orthorhombic CaNiAl₂ (space group Cmcm)
functional: r²SCAN
net magnetic moment: 0.00 μB/atom

monoclinic Ac₂OsO₆ (space group P2₁/c)
functional: r2SCAN+rVV10
net magnetic moment: 0.00 μB/atom

orthorhombic NbNiAs (space group Pnma)
functional: r2SCAN+rVV10
net magnetic moment: 0.00 μB/atom

BiOS (space group I4/mmm)
functional: rev-vdW-DF2
net magnetic moment: 0.00 μB/atom

trigonal K₃Tl(SeO₃)₂ (space group P-3)
functional: HSE06
net magnetic moment: 0.00 μB/atom

TaPt3 (space group Pmmn)
functional: r²SCAN
net magnetic moment: 0.00 μB/atom

B2 PrMg
functional: r²SCAN
remark: 4f moments left out
net magnetic moment: 0.00 μB/atom

monoclinic Y₃Hf₂N₄ (space group C2/m)
functional: r²SCAN
net magnetic moment: 0.00 μB/atom

Ni3ZnGa3 (space group Ia-3d)
functional: r²SCAN
net magnetic moment: 0.00 μB/atom

orthorhombic Mn₃Fe (space group Immm)
functional: r²SCAN
remark: the magnetic order is undecided
net magnetic moment: 0.00 μB/atom

trigonal CsTmW₂O₈ (space group P-3m1)
functional: HSE06
remark: 4f moments left out
net magnetic moment: 0.00 μB/atom

monoclinic AgIrTe₄ (space group P2/m)
functional: r²SCAN
net magnetic moment: 0.00 μB/atom

tetragonal BaLaSn (space group I4/mmm)
functional: r2SCAN+rVV10
net magnetic moment: 0.00 μB/atom

rhombohedral manganese mononitride (space group R3m)
functional: HSE06
net magnetic moment: 0.00 μB/atom

SrCaPb (space group Pnma)
functional: HSE06+D3
net magnetic moment: 0.00 μB/atom

orthorhombic LaY₃Sb₄ (space group Cmmm)
functional: r2SCAN+rVV10
net magnetic moment: 0.00 μB/atom

cubic Na₃Pd₂₀P₆ (space group Fm-3m)
functional: r²SCAN
net magnetic moment: 0.00 μB/atom

trigonal LaFeTeO₆ (space group P312)
functional: HSE06
net magnetic moment: 0.00 μB/atom

monoclinic Nb₅Se₈ (space group C2/m)
functional: r2SCAN+rVV10
net magnetic moment: 0.00 μB/atom

PtZn4 (space group I4/m)
functional: r²SCAN
net magnetic moment: 0.00 μB/atom

rhombohedral PaSc₂ (space group R-3m)
functional: r²SCAN
net magnetic moment: 0.00 μB/atom

tetragonal Al₂GeSe (space group I-42d)
functional: r2SCAN+rVV10
net magnetic moment: 0.00 μB/atom

triclinic TiSn₁₅H₆₄ (space group P1)
functional: rev-vdW-DF2
net magnetic moment: 0.00 μB/atom

hexagonal ZrMn₆Sn₆ (space group P6/mmm)
functional: r²SCAN
net magnetic moment: 0.00 μB/atom

BeCdSi2P4 (space group I-4)
functional: r²SCAN
net magnetic moment: 0.00 μB/atom

trigonal SrMg₅P₄ (space group P-3m1)
functional: r²SCAN
net magnetic moment: 0.00 μB/atom

CrSi31O64 (space group C2)
functional: r²SCAN
remark: the magnetic order is undecided
net magnetic moment: 0.02 μB/atom

Ba(VO)2(AsO4)2 (space group P21/c)
functional: r2SCAN+U
net magnetic moment: 0.00 μB/atom

tetragonal AgCuCdSiTe₄ (space group I-4)
functional: HSE06
net magnetic moment: 0.00 μB/atom

orthorhombic In₃AsSe₂ (space group Immm)
functional: r²SCAN
net magnetic moment: 0.00 μB/atom

Y7V8WO32 (space group I-4)
functional: r2SCANh
remark: the magnetic order is undecided
net magnetic moment: 0.06 μB/atom

BiSc11W12O48 (space group P2/m)
functional: r2SCAN+U
net magnetic moment: 0.00 μB/atom